{"compound": "Ag3CuIn4Te8", "space_group": "P-4", "system": "Ge substituting for In (site 2 of 3), 1 in 8", "method": "AM05", "remark": "doubtful: it includes the strain energy of another functional's geometry", "substitutional energy [eV]": 1.16}